Calculations on Cr$_2$Na$_3$S$_6$Sc (C2/m, No. 12) with DFT (r2SCAN) yield a critical temperature for antiferromagnetic order of 14 K, a mean-field transition temperature T$_{MF}$ of 85 K and a Curie-Weiss temperature θ$_{CW}$ of 84 K.